First-principles data

Compound  Space group  Case  Method  Remark  WF [eV]
TiSn2  Fddd  (010) surface, 9.7 Å film  r²SCAN  -  3.98
Nb3Pd  -  (010) thin film, about 9 Å thick ({110} on the underlying cubic axes)  r²SCAN  -  4.39
(100) ZrNi2Si2 surface  P4/nmm  7.6 Å film  OFR2  -  4.31
BaCa3Pd  -  (10-10) thin film, about 14 Å thick (on the ordered crystal's own axes), with Eu for the outermost Ba  HISS  -  2.76
(100) Mn2Fe5Al surface  I4/mmm  3.9 Å film  PBEsol+SOC  doubtful  4.84
Sr2AgZn  Amm2  (010) surface, 4.5 Å film  optB88-vdW  -  1.56
CaAuIn  Pnma  (100) surface, 3.6 Å film  PBEsol  -  2.91
(11-20) Ti4AlC2S surface  P-6m2  6.2 Å film  GAM  -  3.54
(11-20) TiCuAl surface  P-6m2  8.4 Å film  HSEsol  -  4.56
(100) Au2SnBi surface  Pmmn  8.8 Å film  HSE06  -  4.32
(100) Y2Pt2Sn surface  P4/mbm  11.4 Å film  PBEsol  -  3.19
(001) PtBiSb surface  P2_13  13.2 Å film  r²SCAN  -  4.47
(110) Zr4NiZn3 surface  P4/mmm  9.2 Å film  HISS  -  4.16
BaPtAl2  Cmcm  (001) surface, 7.3 Å film  rev-vdW-DF2  -  3.52
YMn4Si2  Cmmm  (100) surface, 9.6 Å film  PBEsol  -  4.52
(001) Sc4FeBi surface  C2/c  7.7 Å film  mBEEF  -  3.39